Computed values

| Formula | Space group | System | Theory | Remark | Result |
|---|---|---|---|---|---|
| Br-loss step SiBr<sub>2</sub>I* → SiBrI* + Br* on the ScSi(010) slab (Sc/Si-terminated, bulk cell edges c < a < b) | - | - | RPBE//rev-vdW-DF2 | not checked against measurements | ΔE of reaction with adsorbates at infinite separation -1.14 eV |
| gas-phase proton-transfer reaction Hf(CH<sub>3</sub>O)<sub>4</sub> + HBr → Hf(CH<sub>3</sub>O)<sub>3</sub>Br + CH<sub>3</sub>OH | - | - | r2SCAN-D4 on a saddle from the learned potential OrbMol-v2 | not checked against measurements; DFT didn't confirm this saddle | electronic energy of the singlet transition state relative to the separated reactants -36.7 kJ mol⁻¹ |
| Al(111) surface, no adsorbates or surface termination groups | - | reaction Cu(acac)2 → Cu(acac)* + acac* (dissociative adsorption), 1.10 nm² surface cell | r2SCAN+rVV10 | this method missed its lab check on barriers; a barrierless path may exist; a higher saddle may lie on the way; crowded by its periodic images; the saddle covers only a later part of the step | ΔE‡ (from the start of the path) 0.09 eV; E<sub>TS</sub> − E(separated reactants) -2.71 eV |
| the reaction AlH(iPr-amd)* → Al(iPr-amd)* + H* on Al/Cu-terminated θ-CuAl2(101) | - | iPr-amd: N,N'-diisopropylacetamidinate | harmonic transition-state theory on optB88-vdW//rev-vdW-DF2 | the same calculation in rev-vdW-DF2 missed its lab check on barriers | base-10 logarithm of the forward reaction rate constant in s⁻¹ at 200 °C 9.2; base-10 logarithm of the forward reaction rate constant in s⁻¹ at 300 °C 9.9; base-10 logarithm of the forward reaction rate constant in s⁻¹ at 400 °C 10.4; log₁₀(k_−1/s⁻¹), reverse step, per site with θ = 1 for each reacting adsorbate, T = 300 °C 10.4 |
| La_Hf near the a-HfO<sub>2</sub>/a-SiO<sub>2</sub> interface | - | layer: amorphous SiO<sub>2</sub>, distance from interface 2: 0.4 Å, bonded atoms: 7 O | HSE06 | one site in one model; shallow levels aren't counted | charge state stable throughout the band gap of amorphous HfO<sub>2</sub> -1 e |
| carbon | Fd-3m | complex of substitutional boron and substitutional germanium, global-minimum configuration found for each charge state | r2SCAN | the pair may not be bound | (0/−1) thermodynamic transition level above the valence band edge 1.15 eV; dε(0/-1)/dP, referenced to the VBM 2 meV/GPa; pressure dependence of the (0/-1) level depth below E<sub>C</sub>, d(E<sub>C</sub> − E<sub>T</sub>)/dP 3 meV/GPa |
| H-terminated Ge(001)-(2×1) except at the reaction site | - | reaction SiHCl3(g) → SiHCl2* + Cl* (dissociative adsorption; SiHCl2 goes to the Ge atom and Cl to the Sn atom) at the two atoms of one dimer (bare Ge and bare Sn), 2.56 nm² surface cell | r2SCAN+rVV10 | not checked against measurements | reactant adsorption energy (negative if bound) -0.44 eV; E(product) − E(separated reactants) -1.50 eV |
| clean Si0.75Ge0.25(001)-2×1 | - | band of the antisymmetric P-H stretch of PH2 bonded to Si (one mode per cell) at the reacting site after the step PH3(g) → PH2* + H* (at the two atoms of one dimer (bare Si and bare Si)), 2.4 nm² cell | r2SCAN+rVV10 | not checked against measurements; the product may have lower forms | infrared band strength per cell for out-of-plane polarisation 3.1 km/mol |